the aqueous cleavage of the B-N bond of B(OH)2-NHBH2 (a cluster model of boron nitride) by OH⁻ (3 further explicit waters, etchant at 1 mol/L, associative path) was studied in ωB97M-V/SMD//B3LYP-D4 (remark: this method missed its lab check; the change with temperature is unreliable), where its Gibbs energy of activation at 80 °C taken as the largest increase from the reactants or any preceding minimum equals 86.3 kJ/mol and its per-bond log10 TST rate (rate in s⁻¹) for 1 M etchant at T = 80 °C equals 0.1.

the aqueous cleavage of the Si-O bond of Si(OCH3)2(CH2OC(O)(CH2CH2CH3))-OCH3 by acid hydrolysis with H3O⁺ (3 further explicit waters, etchant at 1 mol/L, associative path) was studied in ωB97M-V/SMD//B3LYP-D4 (remark: this method missed its lab check; the change with temperature is unreliable; probably too high, as the hydronium must stay beside the bond), where its Gibbs energy of activation at 80 °C taken as the largest increase from the reactants or any preceding minimum equals 79.1 kJ/mol, its per-bond log10 TST rate (rate in s⁻¹) for 1 M etchant at T = 80 °C equals 1.2, its Gibbs energy of activation at 160 °C taken as the largest increase from the reactants or any preceding minimum equals 96.9 kJ/mol and its per-bond log10 TST rate (rate in s⁻¹) for 1 M etchant at T = 160 °C equals 1.3.